{"formula": "Tm6MnGe2S14", "sg": "P3", "xc": "r2SCAN", "phonon MFP at 50% of cumulative κL at 300 K from the Boltzmann transport equation with r2SCAN [nm]": 39.5, "fractional four-phonon contribution to the inverse lifetime of heat-carrying phonons at 300 K from Boltzmann transport theory at the r2SCAN level [%]": 5.9}
{"formula": "perovskite CaTcO3", "xc": "r2SCAN", "crystal density [g/cm³]": 5.33, "signed distance to the hull of all other phases (positive above) [meV/atom]": -56, "crystal binding energy relative to isolated atoms [eV atom⁻¹]": 5.81}
{"formula": "orthorhombic lithium vanadyl phosphate", "xc": "r²SCAN+U", "heat of formation [eV atom⁻¹]": -2.58}
{"formula": "(101) Hf3Zr2Si4 surface", "sg": "P41212", "xc": "r2SCAN", "E_surf [J m-2]": 2.01}
{"formula": "Ca2PrRh", "sg": "Cmcm", "xc": "r2SCAN", "remark": "4f moments left out", "total magnetic moment per atom [μ_B/atom]": 0.00}
{"formula": "(20-1) Ag2Te2S surface", "sg": "C2/m", "xc": "r²SCAN+rVV10", "E_surf [J m-2]": 0.35}
{"formula": "(10-17) Cs4BaI5 surface", "sg": "R-3m", "xc": "r2SCAN", "E_surf [J m-2]": 0.12}
{"formula": "HgCd2S3", "sg": "Cc", "xc": "PBEsol, with HSE06's band energies", "acoustic phonon contribution to electron resistivity (to the nearest 5%) [%]": 0.00, "electron transport relaxation time τe [fs]": 53, "mobility of electrons along the most favourable axis, calculated with full matrix elements [cm² V⁻¹ s⁻¹]": 660, "abs(S) at ne = 10¹⁸ cm⁻³ (same model) [μV/K]": 210, "DOS effective mass m*d of electrons with HSE06 band energies [m_0]": 0.14, "electron weighted mobility μw (mobility × DOS mass^(3/2)) [cm² V⁻¹ s⁻¹]": 32}
{"formula": "K5(CN2)3", "sg": "Im-3m", "xc": "r2SCAN", "absolute reflectance anisotropy between polarizations at 800 nm [points]": 0}
{"formula": "PmMg", "sg": "Pm-3m", "xc": "phonons alone in r²SCAN, at 300 K", "electronic mean free path ℓ at T = 300 K calculated with r²SCAN [nm]": 2.8}
{"formula": "BiCuTe2", "sg": "P3m1", "case": "temperature: 300", "xc": "r²SCAN+rVV10", "c-axis lattice thermal conductivity at 300 K from the Boltzmann transport equation with r2SCAN [W m-1 K-1]": 1.12}
{"formula": "monoclinic wolframite-type copper tungstate", "xc": "Boltzmann equation in r²SCAN+U", "proportion of κ_lat due to intermode phonon tunnelling at 300 K (Boltzmann transport, r²SCAN+U) [%]": 4.85, "average frequency-normalised phonon broadening at 300 K at the r2SCAN+U level [%]": 1.8}
{"formula": "MgGeSb2", "sg": "I-42d", "xc": "derived from AMSET without the carriers' screening of phonons (r²SCAN's bands fitted to HSE06's, with spin-orbit coupling), and from the phonons' Boltzmann equation (r²SCAN+rVV10)", "dimensionless figure of merit at 300 K, optimised over hole concentration, using the computed phonon thermal conductivity": 0.052}
{"formula": "wolframite-type InVO4", "sg": "P2/c", "xc": "r2SCAN", "total magnetic moment per atom [μ_B/atom]": 0.00}
{"formula": "BaZn2(BO3)2", "sg": "P212121", "xc": "HSE06, with r²SCAN's spin-orbit correction", "calculated photodiode band gap [eV]": 5.20}
{"formula": "CaGe2O5", "sg": "P-1", "xc": "Slack's formula on r²SCAN's elastic constants", "κL (Slack, 300 K) [W m-1 K-1]": 6.1}